Simulation summary

Q: What does hybrid DFT (HSE06) give for actinium yttrium thallium telluride (AcY2Tl3Te6) in C2/m?
A: The energy of mixing from AcTlTe2 and YTlTe2 in the R-3m structure is 8.898 meV/atom.